- Ir2PbSn2 (P63/mmc): r2SCAN formation energy per atom -0.14 eV per atom
- LaTh2As3 (C2/m), (10-1) surface plane: r²SCAN+rVV10 electron work function 2.94 eV
- GaSnO3 (P-31m): HSE06 calculated direct band gap 2.92 eV, calculated electronic band gap Eg with SOC included 2.88 eV
- BaBS3 (P21/c): r²SCAN+rVV10 crystal density 2.95 g cm⁻³, signed distance to the hull of all other phases (positive above) 94 meV atom⁻¹, cohesive energy 4.78 eV per atom